[PET-OMAD-S (machine-learned potential)] Cd2SnSeS3 (P1): formation energy = -0.49 eV per atom
[DFT (r2SCAN)] TaLaN2O (Fmm2, orthorhombic), C_N (4-fold site), 1/12 substitution: lattice constant a = 7.942 Å, lattice constant b = 8.203 Å, lattice constant c = 8.175 Å, mean distance from the doped site to its 2 nearest neighbours = 2.116 Å, change in volume per atom = 0.671 %